* α-cristobalite SiO2(101) surface with 4.9 single silanol groups per nm², band of the Hf-N stretch of N bonded to two C and Hf (mixed with the torsion of CH3 bonded to C; one mode per cell) at the reacting site after the step O-H* + Hf(NEt2)4 → O-Hf(NEt2)3* + HNEt2, A_cell = 1.6 nm²: r2SCAN+rVV10 (remark: not checked against measurements; the product may have lower forms; less sure, as it couples to atoms that were held) infrared intensity (per cell, field normal to the surface) 0.6 km/mol